Simulation summary

Within DFT-HSE06, PdSrTe (I4_1md) is found to have a theoretical smallest valence-to-conduction band gap at the same k-point of 0.980 eV.
Within DFT (LDA), perovskite O3ScY is found to have a theoretical smallest valence-to-conduction band gap at the same k-point of 4.386 eV.
Within DFT-r2SCAN, Be2Sn2P3Sb (C2) (on the lattice of Be2Sn2P3As) is found to have a theoretical smallest valence-to-conduction band gap at the same k-point of 0.662 eV.
Within DD-RSH-CAM, B2PAs (I-42d) (+1.6% uniaxial strain along [001], other dimensions held) is found to have a theoretical smallest valence-to-conduction band gap at the same k-point of 2.131 eV.
C7H5P (Pc) (-0.5% uniaxial strain parallel to [010]) was studied in r²SCAN0 (remark: doubtful: the cell may not be fully relaxed), where its theoretical smallest valence-to-conduction band gap at the same k-point equals 5.019 eV.
ordered Cs0.4Na0.2Li0.4Br (P1) (+1.5% uniaxial strain parallel to [100]) was studied in GW (G0W0@r²SCAN) (remark: doubtful: the cell's symmetry or starting geometry may have kept it from a lower structure), where its theoretical smallest valence-to-conduction band gap at the same k-point equals 6.741 eV.
Within DFT-PBEsol, LaLiO2 (P4/nmm) is found to have a theoretical smallest valence-to-conduction band gap at the same k-point of 1.325 eV.
Ag3O4P (P-43m) was studied in HSEsol, where its theoretical smallest valence-to-conduction band gap at the same k-point equals 2.794 eV.